With ωB97X-D3(BJ), we obtain for the gas-phase protolysis MoOCl4 + PH3 → MoO(PH2)Cl3 + HCl a length of the reacting Mo–Cl bond in the first reactant of 2.27 angstrom, a Mayer bond order of the first reactant's reacting molybdenum–chlorine bond of 1.09, an atomic charge of Mo in the first reactant from Hirshfeld population analysis of 0.82 e, a d(H–P) of the reacting bond in the second reactant of 1.42 angstrom and a second-reactant Mayer bond order for the H–P bond that undergoes reaction of 0.98.